Simulation summary

Q: What does r²SCAN give for substitutional Mo on the B site in zincblende boron arsenide (in the q = -1 charge state)?
A: The molybdenum–arsenic distance for the 4 closest arsenic neighbors is 2.32 Å and the spring constant along the Mo–As axis for each of the 4 nearest As atoms is 16.9 eV/Å².